First-principles data

r2SCAN with HSE06 band edges gives the point defect Cu_i in α-AgI3O8 (chemical potentials set by the host's decomposition products) a formation energy (EF = Eg/2) of 2.44 eV.
r2SCAN+rVV10 with HSE06 band edges predicts that the point defect Sn_Be in tetragonal SnBeAg2Se4 (I-42m) (growth conditions most conducive to defect formation) (remark: further charges may be stable) has a formation energy (EF = Eg/2) of 0.96 eV.
r2SCAN with HSE06 band edges predicts that the point defect La_Th in hexagonal ThRb2F6 (P-62m) (growth conditions most conducive to defect formation) has a formation energy (EF = Eg/2) of -1.54 eV.
r2SCAN with HSE06 band edges predicts that the point defect V_O in monoclinic AgLa2P2O (C2/m) (growth conditions most conducive to defect formation) (remark: further charges may be stable) has a formation energy (EF = Eg/2) of 1.93 eV.